DFT results

| Crystal | Symmetry | System | Functional | Remark | Result |
|---|---|---|---|---|---|
| Re_Zr in free-standing monolayer β-ZrNCl | - | - | HSE06 hybrid DFT | depends on the cell's size; such values missed their lab check | (+1/0) CTL above the VBM 2.31 eV; (+1/0) CTL below the CBM 0.58 eV; ε(+1/0) vs. vacuum -5.12 eV; (0/-1) CTL above the VBM 2.93 eV; (0/-1) CTL below the CBM -0.04 eV; ε(0/-1) vs. vacuum -4.50 eV |
| cubic yttrium sesquioxide | Ia-3, #206 | F–N defect pair (F_O–N_O), ground-state configuration in each charge state | DD-r2SCAN | the supercell may bias an open shell's anisotropy; not checked against measurements | lowest principal value of the defect elastic dipole, q = +1, Fermi energy at the valence-band maximum (expansion positive) 1.9 eV; middle of the three eigenvalues of the elastic dipole P, charge state q = +1, Fermi level pinned at the VBM, P > 0 for expansion 3.8 eV; maximum eigenvalue of the elastic dipole tensor Pij for q = +1 and EF = E_VBM (positive = expansive) 5.9 eV |
| Li adatom defect in free-standing monolayer MoSe2 (2H phase) | - | - | r2SCAN+rVV10 | depends on the cell's size; not checked against measurements | formation energy of the neutral defect relative to bulk bcc Li -0.06 eV |
| BHF* → BF* + H* on Mo(321) | - | - | harmonic transition-state theory on RPBE//rev-vdW-DF2 | - | log10 of the forward rate constant in s⁻¹ at 200 °C 12.4; log10 of the forward rate constant in s⁻¹ at 300 °C 12.5; log10 of the forward rate constant in s⁻¹ at 400 °C 12.6; 300 °C reverse rate constant per site at unit coverages, log10(k/s⁻¹) 7.7 |
| free-standing 2H-WSe2 monolayer with Os at the W site | - | - | HSE06 hybrid DFT | a hybrid suits the metal reservoir poorly; a lower bound, as the guest's own compounds aren't counted; not checked against measurements | formation energy E_f of the neutral defect in the W-rich limit, relative to hcp Os 2.53 eV; formation energy E_f of the neutral defect in the Se-rich limit, relative to hcp Os 0.59 eV |
| the gas-phase dissociative ionization e⁻ + CHF=CH → CHF + CH⁺ + 2 e⁻ | - | parent molecule: 2-fluorovinyl radical | CCSD(T)//ωB97X-D3(BJ) | not checked against measurements | 0 K thermochemical threshold energy 16.86 eV |
| amorphous Si3N4 with 4.3 NH2 and 4.3 NH per nm² | - | reaction C5H9O2* + H* → C4H10 + CO2* at a full inhibitor layer of pivalic acid (bound by tBuCOOH + NH2* → C5H9O2* + NH3; 3.4 per nm²), 1.16 nm² cell | optB88-vdW//r2SCAN+rVV10 | r2SCAN+rVV10 missed its lab check on layers' densities and losses; a higher saddle may lie on the way; an unconfirmed saddle; its edge-sharing tetrahedra may be unusually reactive; one patch of a glass that a learned potential made; the product isn't quite the equation's; the saddle may be that of another motion; the slab has a lower form | ΔE‡ 4.24 eV |
| removal of one neutral chlorine atom from gaseous NiFCl⁻ to leave NiF⁻ | - | - | ωB97M-V//ωB97X-D3(BJ) | not checked against measurements; a ground state's spin is unsure; an electronic state is unsure | 0 K dissociation energy 5.29 eV |
| isolated neutral Ar–Tl diatomic system | - | lowest state identified, atoms colliding head-on, vs. initial relative kinetic energy | scalar-relativistic CCSD(T) | not checked against measurements | r_min at 300 eV 0.873 angstrom; r_min at 1000 eV 0.630 angstrom |
| bare TiN(100) | - | reaction [C2H3O2]* + Ru(C6H6)(chd) → [C2H3O2]Ru(C6H6)* + chd (Ru(C6H6)(chd) = (benzene)(1,3-cyclohexadiene)ruthenium) at a full inhibitor layer of acetic acid (bound by AcOH → C2H3O2* + ½ H2; 5.6 per nm²), less one molecule per cell,, 1.78 nm² cell | optB88-vdW//r2SCAN+rVV10 | not checked against measurements; from a constrained structure, not a true saddle; its electronic state is in doubt | transition-state energy relative to the separated reactants 2.86 eV; Ea from the adsorbed state 4.09 eV |
| Si0.5Ge0.5(100), with OH on each dimer's Si and H on its Ge, on alternate sides of the row | - | butanethiol adsorbed, 1.22 nm² surface unit cell, gas-phase pressure of 10 Pa | transition-state theory on ωB97M-V//r2SCAN+rVV10 | not checked against measurements; one random arrangement of the alloy | common logarithm of the fraction of sites occupied by the intact molecule at equilibrium at 250 °C, disregarding reactions -7.5 |
| amorphous In-Ga-Zn-O (In:Ga:Zn = 2:3:1) | - | O atom (bonded to 2 In and 1 Ga; 2.24 Å from the defect) at an O vacancy holding one H (charge +1; as H on metal; the missing O was bonded to 2 In, 1 Ga and 1 Zn; nearest metals Ga at 1.8 Å, In at 2.1 Å, Zn at 2.5 Å, In at 2.5 Å and In at 3.6 Å) | LAK on r2SCAN geometries | such values missed their lab check; a learned potential made the glass | C_Q(¹⁷O) 5.20 MHz |
| Ni vacancy on Al-terminated D513 Ni2Al3(0001) | - | most stable termination, unreconstructed | r2SCAN meta-GGA | not checked against measurements; this ideal face wouldn't be stable in equilibrium | effective formation energy (stoichiometric bulk reference, 300 °C) 0.46 eV |
| zinc-blende AlP | F-43m | vacancy on P's site, charge +1 | HSE06 (partly with r2SCAN force constants) + T-matrix | not checked against measurements; the defect's scattering is probably a little low; a weak resonance can come from the cell's size; a lower structure may have been missed; this charge state may not be the stable one; rough, as an atom is too loosely held to be harmonic | frequency of resonant phonon scattering 1.7 THz |
| 1L PtSe2 sliding on 1L HfSe2 in parallel orientation from AbC-AbC to AbC-BcA stacking | - | site order bottom to top, uppercase = anion, coherently strained layers | HSE06-D3(BJ) on r2SCAN+rVV10 geometries | not checked against measurements | change in the electrostatic potential rise from the vacuum below to the vacuum above 42.8 mV; magnitude of ΔP_2D/2 on switching (out-of-plane dipole per unit area) 0.189 pC/m |
| amorphous oxide of Ga and Zn in the atomic ratio 2:1 | - | Zn atom (bonded to 3 O; 3.64 Å from the defect) at interstitial H (charge -1; as H on metal; nearest metals Ga at 1.7 Å, Ga at 1.8 Å, Ga at 3.2 Å, Ga at 3.3 Å and Ga at 3.6 Å) | HSE06 on r2SCAN geometries | such values missed their lab check; a learned potential made the glass; usually not the lowest form at this charge; includes a lasting rearrangement of the glass | ⁶⁷Zn quadrupolar coupling constant C_Q 56.6 MHz |
| gallium monophosphide | - | substitutional Al on the Ga site (Al_Ga), charge q = 0, n_def = 1×10²⁰ cm⁻³ | HSE06 (partly with r2SCAN force constants) + T-matrix and Boltzmann transport | the same calculation in r2SCAN missed its lab check | lattice thermal conductivity κL at 300 K for a boundary mean free path of 20 nm 7.48 W/m·K; lattice thermal conductivity κL at 300 K for a boundary mean free path of 100 nm 19.0 W/m·K; lattice thermal conductivity κL at 300 K for a boundary mean free path of 1000 nm 47.1 W/m·K |
| single W atom adsorbed on a free-standing 2H-WS2 monolayer at +2% biaxial strain | - | - | HSE06 hybrid DFT | the same atoms are lower as another defect; such sites, shapes and spins missed their lab check | net spin magnetic moment (q = +1) 1 μB; net spin magnetic moment (q = 0) 0.0 μB; net spin magnetic moment (q = -1) 1 μB |
| corundum (aluminum(III) oxide) | - | substitutional Pd on the Al site (Pd_Al), total magnetic moment 0 μB for q = +1 and 1 μB for q = 0 | DD-r2SCAN | - | (+1/0) CTL above the VBM 3.65 eV; (+1/0) CTL below the CBM 6.49 eV |
| solid Sn(C6H12NS2)2(C4H9)2 (C6H12NS2 has SMILES CCCCN(C)C(=S)[S-], C4H9 has SMILES [CH2-]CCC) | - | C2/c molecular crystal with 2 formula units in the primitive unit cell | rev-vdW-DF2 | - | crystal density 1.415 g/cm3; lattice repeat distance along the unique axis 7.036 angstrom; lowest non-acoustic phonon frequency at the Gamma point 18 1/cm |
| w-GaN:In with In at 33.3% of cation sites | - | (0001) epitaxial film, biaxial strain of -2%, alloy modelled by one Ga32In16N48 SQS, spatially uniform P reversal passing through hexagonal BN-like layers | r2SCAN+rVV10 | - | anion switching displacement relative to the cations (mean) 1.393 angstrom; path-averaged effective charge of an anion -2.91 e |
| amorphous oxide of In and Ga in the atomic ratio 3:1 | - | O atom (bonded to 2 In and 1 Ga; 2.69 Å from the defect) at an O vacancy (charge +2; the missing O was bonded to 3 In and 1 Ga; nearest metals In at 2.4 Å, In at 2.4 Å, In at 2.7 Å, Ga at 3.0 Å and Ga at 3.5 Å) | HSE06 on r2SCAN geometries | such values missed their lab check; a learned potential made the glass; includes a lasting rearrangement of the glass | C_Q(¹⁷O) 5.68 MHz |
| bare AlN(10-10) | - | Hf atom (bonded to 4 Cl, and to 2 N of the surface) of intact adsorbed HfCl4, coverage 1.08 per nm² | HSE06 ΔSCF on r2SCAN+rVV10 geometries | not checked against measurements; less sure, as electrons probably drifted into a level that the hole pulls down; less sure for a transition metal in a compound | Hf 4f7/2 binding energy shift relative to Hf bonded to 4 Cl in gas-phase HfCl4 -1.91 eV |
| a-SiO2 with an OH site density of 4.1 sites/nm² | - | reaction CHO2* + H2O → HCOOH + OH* at a full inhibitor layer of HCOOH (bound by HCOOH + OH* → CHO2* + H2O; 4.1 per nm²), 1.45 nm² surface unit cell, gas-phase pressure of 10 Pa | transition-state theory on rev-vdW-DF2//r2SCAN+rVV10 | r2SCAN+rVV10 missed its lab check on layers' densities and losses; one patch of a glass that a learned potential made; the reference surface relaxed to a lower form; the slab has a lower form | kB T² d ln k/dT for the reaction from the adsorbed state at 250 °C 0.32 eV; log10 of the rate constant from the adsorbed state in s⁻¹ at 250 °C 7.3; log10 of the reverse rate constant in s⁻¹ at 250 °C 5.9; EA (Arrhenius) for volatile product desorption at 250 °C 0.33 eV; log10 k_des (k_des in s⁻¹) for the gaseous product at 250 °C 13.0; log10 of the reaction probability per surface collision at 250 °C -3.8 |
| anatase cell of 8 TiO2 units in which aluminum replaces 2 of the titanium atoms and 1 oxygen atom is missing | - | (001) epilayer, -2% biaxial strain, most stable atomic arrangement identified, sp. gr. P1 | DD-PBE0 on r2SCAN+rVV10 geometries | not checked against measurements; the anatase cell is partly reconstructed; functionals give different forms of the anatase cell | calculated Eg 4.26 eV |
| amorphous oxide of Ga and Zn in the atomic ratio 1:5 | - | Zn atom (neighbours O at 1.85, 1.93 and 1.96 Å; nearest metal Ga at 2.73 Å; 2.16 Å from the defect) at an O vacancy (charge +1; the missing O was bonded to 4 Zn; nearest metals Zn at 1.8 Å, Zn at 2.0 Å, Zn at 2.2 Å, Zn at 2.7 Å and Zn at 3.6 Å) | LAK on r2SCAN geometries | a learned potential made the glass; this form is never the stable one in HSE06 | s-orbital spin population in the atom's PAW sphere 0.001 electrons; np↑ − np↓ within the atomic PAW sphere 0.008 electrons; d-projected spin population within the atomic PAW sphere 0.009 electrons |
| a shorted capacitor of wurtzite Al0.67Sc0.33N (0001) between Al(111) electrodes | - | 8 cation planes thick, ordered alloy with zigzag chains of the rarer cation, fcc Al strained to fit the film, abrupt single-domain model, with 1/3 N removed and 1/3 O added for each outermost cation at its top interface, polarized toward the top interface, planes counted from the interface that the polarization points away from | r2SCAN+rVV10 | not checked against measurements; an electrode reconstructed | DOS(EF) of cation plane 7 0.0080 per eV per cation; DOS(EF) of cation plane 8 0.11 per eV per cation |
| molecule of O2 occupying an interstice in an amorphous oxide of In and Zn in the atomic ratio 1:3 | - | site beside a cavity, triplet O2 when q = 0, metal-bonded through only one O, O–Zn bond length 2.27 Å | DD-PBE0 | a learned potential made the glass; not checked against measurements, and a related check on crystals missed; one site in one model; includes a lasting rearrangement of the glass | correlation energy U 0.75 eV |
| gas-phase reaction VPhCl3 → VCl3 + Ph | - | - | PBE0-D3(BJ) | not checked against measurements | bond dissociation enthalpy at 298 K 208.0 kJ/mol; entropy of reaction at 298 K and 1 bar 169 J/(mol K) |
| hcp Ti twin boundary with twin plane (31-43) | - | - | r2SCAN meta-GGA | this method missed its lab check; may depend on the cell's size | grain-boundary energy γGB 0.69 J m-2; excess volume per unit interface area 0.17 angstrom |
| reaction of [Sn(H2O)5]²⁺ with C2H6O7P2²⁻ in water to give [Sn(C2H6O7P2)(H2O)3] and 2 H2O | - | ligand, in any protonation state: 1-hydroxyethane-1,1-diphosphonate | PBE0-D3(BJ)/SMD//B3LYP-D4 with no outer waters | the same calculation in ωB97M-V/SMD missed its lab check; the method's mean absolute error on like measurements is 8.8 log units | log10 of the complex formation constant at 25 °C 19.9 |
| gaseous PHF2⁺ | - | doublet, cation of: difluorophosphine | ωB97X-D3(BJ) | - | Hirshfeld charge q(P) 0.82 e; Hirshfeld charge q(H) 0.14 e; Hirshfeld charge per F atom 0.02 e; Hirshfeld atomic spin population of phosphorus 0.70; Hirshfeld atomic spin population of hydrogen 0.12; Hirshfeld spin on each F 0.09 |